Computed values

r2SCAN run on MgNi4As2 (P42/mnm) finished: crystal density = 7.30 g/cc, decomposition energy ΔEd (compound minus competing phases) = 11 meV per atom, E_coh = 4.05 eV atom⁻¹, electronic DOS g(EF) = 0.50 per eV per atom
r2SCAN+rVV10 run on spinel ZnSc2O4 finished: crystal density = 4.42 g/cc, decomposition energy ΔEd (compound minus competing phases) = 41 meV per atom, E_coh = 6.30 eV atom⁻¹
r2SCAN run on Li3PdCu3 (No. 107) finished: crystal density = 5.80 g/cc, decomposition energy ΔEd (compound minus competing phases) = 73 meV per atom, E_coh = 3.02 eV atom⁻¹, electronic DOS g(EF) = 0.28 per eV per atom
r2SCAN run on ScU4N5 (No. 166) finished: crystal density = 12.53 g/cc, decomposition energy ΔEd (compound minus competing phases) = 23 meV per atom, E_coh = 6.61 eV atom⁻¹, electronic DOS g(EF) = 0.51 per eV per atom
r2SCAN+rVV10 run on HgGaSbTe (No. 17) finished: crystal density = 6.79 g/cc, decomposition energy ΔEd (compound minus competing phases) = 61 meV per atom, E_coh = 2.40 eV atom⁻¹, electronic DOS g(EF) = 0.00 per eV per atom
r2SCAN+U run on BiTi7Si8O28 (No. 5) finished: crystal density = 4.06 g/cc
r2SCAN+rVV10 run on HgCd3Te4 (No. 121) finished: crystal density = 6.28 g/cc, decomposition energy ΔEd (compound minus competing phases) = 3 meV per atom, E_coh = 2.27 eV atom⁻¹
r2SCAN+rVV10 run on Ba3In2Sb4 (Pnnm) finished: crystal density = 5.52 g/cc, decomposition energy ΔEd (compound minus competing phases) = 11 meV per atom, E_coh = 3.51 eV atom⁻¹
r2SCAN run on Mg16Cr7N24Se (No. 6) finished: crystal density = 3.42 g/cc, decomposition energy ΔEd (compound minus competing phases) = 92 meV per atom, E_coh = 4.30 eV atom⁻¹
r2SCAN+U run on Ni2Mn3O8 (No. 166) finished: crystal density = 4.88 g/cc, decomposition energy ΔEd (compound minus competing phases) = 51 meV per atom
r2SCAN run on KBa7W8O32 (No. 82) finished: crystal density = 6.14 g/cc, decomposition energy ΔEd (compound minus competing phases) = 37 meV per atom, E_coh = 6.29 eV atom⁻¹, electronic DOS g(EF) = 0.37 per eV per atom
r2SCAN+U run on SrLaNiTaO6 (No. 8) finished: crystal density = 7.40 g/cc, decomposition energy ΔEd (compound minus competing phases) = 16 meV per atom